r2SCAN-D4//ωB97X-D3(BJ) gives the ZrF₂ + Cl⁻ channel of DEA to gaseous ZrF₂Cl (remark: not checked against measurements; a ground state's spin is unsure) a 0 K thermochemical threshold energy of 1.81 eV.
DFT (LDA) predicts that O-deficient, N-doped tetragonal HfO₂ (P42/nmc) with 3.12% N on anion sites and 1.56% compensating vacancies on O sites (Hf₃₂O₆₁N₂ cell at its equilibrium lattice parameters) (remark: the same calculation in r2SCAN+rVV10 missed its lab check; linear only in small fields) has an average low-frequency dielectric constant at constant strain of 48.6, a smallest principal component of the clamped static dielectric tensor of 19.7, an intermediate principal static κ at fixed strain of 59.5 and a maximum principal value of the clamped static dielectric tensor (constant strain) of 66.7.